First-principles data

Y2AgGa2 (C2/m); DFT-r2SCAN; field gradient Vzz (Ag) 7.42 ×10²¹ V/m²; field gradient's asymmetry (Ag) 0.10
MgP2Rh2 (I4/mmm); DFT-r2SCAN; field gradient Vzz (P) 0.60 ×10²¹ V/m²; field gradient's asymmetry (P) 0.00
BaAg2O2 (I41/amd); DFT-r2SCAN; field gradient Vzz (O) -6.05 ×10²¹ V/m²; field gradient's asymmetry (O) 0.01; quadrupole coupling size (O) 3.74 MHz; highest NQR line (O) 1.12 MHz
Mg3Pt12Al (P4/mmm); DFT-r2SCAN; field gradient Vzz (Al) -0.25 ×10²¹ V/m²; field gradient's asymmetry (Al) 0.00; quadrupole coupling size (Al) 0.903 MHz; highest NQR line (Al) 0.271 MHz